[HSE06 hybrid DFT] Sc6Au5Ga (space group Cmmm) (remark: doubtful: it includes the strain energy of another functional's geometry): E_form = -0.83 eV atom⁻¹
[MACE-MPA-0 (machine-learned potential)] NaLi2BiBr6 (space group R3), neutral missing Li atom (site 2 of 2), relative to the pure elements, supercell of 40 atoms: defect formation enthalpy ΔHf = 2.76 eV